DFT results

ordered Ge0.25Si0.75C (P3m1, trigonal) | PBE | computed widest band gap in the vicinity of the Fermi level: 1.977 eV | computed energy gap between occupied and unoccupied states: 1.977 eV
Hf3ZrO8 (Amm2), neutral O vacancy (site 3 of 6), 24-atom cell | r2SCAN | computed widest band gap in the vicinity of the Fermi level: 2.872 eV | computed energy gap between occupied and unoccupied states: 1.564 eV
ordered Ge2.5Si0.5N4 (F-43m, cubic), neutral missing germanium atom (4-fold site), 28-atom cell | HSE06@PBE | computed widest band gap in the vicinity of the Fermi level: 1.486 eV | computed energy gap between occupied and unoccupied states: 0.897 eV
ScZnInO4 (R3m, rhombohedral), neutral missing indium atom, 28-atom cell | PBEsol | computed widest band gap in the vicinity of the Fermi level: 2.201 eV | computed energy gap between occupied and unoccupied states: 0.000 eV
ordered AlAs0.5Sb0.5 (R3m, rhombohedral), germanium replacing antimony, 1 in 7 | rSCAN | computed widest band gap in the vicinity of the Fermi level: 0.854 eV | computed energy gap between occupied and unoccupied states: 0.000 eV
chalcopyrite CdGeAs2 (I-42d, tetragonal) | rVV10 (remark: doubtful: the k-points may have missed a band edge, or a crossing of bands) | computed widest band gap in the vicinity of the Fermi level: 0.233 eV | computed energy gap between occupied and unoccupied states: 0.233 eV [measured: band gap = 0.53 eV (0 K)]
Al2SeS (P-6m2), I substituting for S, 1 in 18 | PBE+D3(BJ) | computed widest band gap in the vicinity of the Fermi level: 1.067 eV | computed energy gap between occupied and unoccupied states: 0.000 eV
Cd6ZnS7 (R3), neutral S vacancy (site 3 of 3), 28-atom cell | PBEsol0 | computed widest band gap in the vicinity of the Fermi level: 3.586 eV | computed energy gap between occupied and unoccupied states: 3.586 eV
HfZrCl8 (P1) | HSE06@PBE | computed widest band gap in the vicinity of the Fermi level: 5.233 eV | computed energy gap between occupied and unoccupied states: 5.233 eV
MgZn5O6 (P3m1, trigonal) | HSE06@PBE | computed widest band gap in the vicinity of the Fermi level: 2.805 eV | computed energy gap between occupied and unoccupied states: 2.805 eV
ordered AlP0.5As0.25Sb0.25 (R3m, rhombohedral) | HSE06@PBE | computed widest band gap in the vicinity of the Fermi level: 0.867 eV | computed energy gap between occupied and unoccupied states: 0.867 eV
ordered AlSb0.25As0.75 (P-43m, cubic), phosphorus replacing antimony, 1 in 4 | LDA | computed widest band gap in the vicinity of the Fermi level: 0.955 eV | computed energy gap between occupied and unoccupied states: 0.955 eV
sinoite (Si2N2O), neutral missing oxygen atom, 40-atom cell | PBEsol | computed widest band gap in the vicinity of the Fermi level: 4.347 eV | computed energy gap between occupied and unoccupied states: 4.347 eV
corundum (Al2O3) | SCAN | computed widest band gap in the vicinity of the Fermi level: 6.693 eV | computed energy gap between occupied and unoccupied states: 6.693 eV [measured: band gap = 9.0 eV (sapphire, 300 K)]
ZrO2 (P4_2/nmc, tetragonal), tantalum replacing zirconium, 1 in 8 | TPSS | computed widest band gap in the vicinity of the Fermi level: 3.884 eV | computed energy gap between occupied and unoccupied states: 0.000 eV [measured: undoped ZrO2 (tetragonal, P42/nmc): band gap = 5.8 eV]
ordered CdS0.2Te0.8 (Cm, monoclinic) | PBE | computed widest band gap in the vicinity of the Fermi level: 0.269 eV | computed energy gap between occupied and unoccupied states: 0.269 eV
In2Ga2NAs3 (Pm), Sn substituting for Ga (next to 2 N), 12.5% Sn | PBEsol | computed widest band gap in the vicinity of the Fermi level: 0.505 eV | computed energy gap between occupied and unoccupied states: 0.000 eV
BiSb3SeTe5 (Cm, monoclinic) | r²SCAN+rVV10 | computed widest band gap in the vicinity of the Fermi level: 0.312 eV | computed energy gap between occupied and unoccupied states: 0.312 eV
Li4AlTaO6 (Amm2, orthorhombic) | PBE | computed widest band gap in the vicinity of the Fermi level: 3.155 eV | computed energy gap between occupied and unoccupied states: 3.155 eV
W3MoSe8 (Pmm2) | LDA | computed widest band gap in the vicinity of the Fermi level: 0.862 eV | computed energy gap between occupied and unoccupied states: 0.862 eV
ordered W0.5Mo0.5SeTe (P3m1, trigonal) | r²SCAN+rVV10 | computed widest band gap in the vicinity of the Fermi level: 0.665 eV | computed energy gap between occupied and unoccupied states: 0.665 eV
vysotskite (PdS) (P4_2/m, tetragonal) | LAK | computed widest band gap in the vicinity of the Fermi level: 0.229 eV | computed energy gap between occupied and unoccupied states: 0.229 eV [measured: band gap = 1.6 eV (approximate, n-type)]
Ba4Zr2HfTiO12 (I4mm), N substituting for O (site 5 of 5), 8.33% N | PBEsol | computed widest band gap in the vicinity of the Fermi level: 1.758 eV | computed energy gap between occupied and unoccupied states: 0.147 eV
In2AlAs3 (I-4m2), neutral As-on-Al antisite, 30-atom cell | HSE06@PBE (remark: doubtful: the step to a band edge, which was taken from another method's bands, may not hold here) | computed widest band gap in the vicinity of the Fermi level: 0.988 eV | computed energy gap between occupied and unoccupied states: 0.988 eV